Computed values

Zn3CdSSe2Te (Ima2) by DFT (PBEsol) -> hole effective mass (harmonic mean over directions) 0.196 m₀, enthalpy of mixing ΔH_mix from the Amm2 end members Cd4SSe2Te and Zn4SSe2Te 12.45 meV/atom
Na4Cd4AsP3 (No. 215) by mTASK -> hole effective mass (harmonic mean over directions) 0.220 m₀